Computed values

formula, case, method, remark, intensity-weighted harmonic frequency ΣI_iω_i/ΣI_i [cm⁻¹]
α-cristobalite SiO2(101) slab bearing 4.9 single silanols (≡Si-OH) per square nanometer of surface, "band of the bend of OH bonded to Si (mixed with the motion of the slab's own bonds; Si-O stretch of OH bonded to Si; the lower in wavenumber of 2 such; 2 modes per cell) at the reacting site before the step O-HfCl3* + HCOOH → O-HfCl2(O2CH)* + HCl (earlier: HfCl4 binds at O-H and loses Cl as HCl), 1.6 nm² per periodic cell", DFT (PBEsol), "such values missed their lab check in r2SCAN+rVV10; less sure, as it couples to atoms that were held", 847